First-principles data

compound; symmetry; case; method; remark; hole mass (harmonic mean over directions) [m_e]
Lu2TaN3O; Immm; -; HISS; doubtful; 0.302
Al5GaP5As; Pmm2; +4.5% shear strain between [001] and [010]; DFT-LDA; -; 0.305